{"formula": "Al2 Cu1", "sg": "I4/mcm", "case": "Ti_Al-C_i pair, θ phase structure, 96-site supercell, 2.07 Å apart, sharing 3 host neighbours, C beside 4 Al", "xc": "DFT-r2SCAN", "shortest C-Al interatomic distance [Å]": 1.95}